DFT-r2SCAN predicts that orthorhombic Ga2Os in Fddd has a formation energy of -0.20 eV/atom. DFT-r2SCAN gives CsBaCa2SiAs in P4/nmm a formation energy of -0.80 eV/atom. DFT (LDA) gives rock-salt GaN in Fm-3m a formation energy of -0.33 eV/atom. When GaN (P63mc) is measured, the formation enthalpy is -37.7 kcal/mol (standard heat of formation extracted from N2 equilibrium pressure curve, equilibrium N2 pressure). r2SCAN+U predicts that tetragonal WPtO4 in P42/m has a formation energy of -1.46 eV/atom. DFT-r2SCAN predicts that monoclinic InPt3Pd4 in C2/m has a formation energy of -0.24 eV/atom. DFT-r2SCAN predicts that orthorhombic Y5Ge6 in Cmmm has a formation energy of -0.86 eV/atom. r2SCAN+rVV10 gives orthorhombic tellurium in Pnnm a formation energy of 0.07 eV/atom. Experiment gives Te (amorphous) a formation enthalpy of 2.7 kcal/mol, or 0.117 eV/atom (298 K, relative to crystalline Te). DFT-r2SCAN gives TlSrPb3V3O12 in P-1 a formation energy of -2.24 eV/atom. r2SCAN+U+rVV10 gives monoclinic Cu2Ge3O8 in C2/m a formation energy of -1.52 eV/atom. DFT-r2SCAN predicts that orthorhombic ZrSc2N2 in Immm has a formation energy of -1.68 eV/atom. DFT-HSE06 predicts that Zn3TeS2 in I-4m2 has a formation energy of -0.80 eV/atom. r2SCAN+rVV10 predicts that rhombohedral BiAlB2O6 in R-3 has a formation energy of -2.54 eV/atom.